Computed values

formula & space group & system & theory & remark & defect formation energy [eV] \\
\hline
cubic TaIr7 & Fm-3m & neutral Ir-site vacancy (next to 10 Ir and 2 Ta), 32-atom host supercell, Ta-rich regime & OFR2 & doubtful: it includes the strain energy of another functional's geometry & 1.99 \\
tetragonal MgLa2Zn3Al4 & P-4m2 & neutral Zn self-interstitial, 30-atom supercell, elemental reference states & GGA-PBEsol & - & 1.44 \\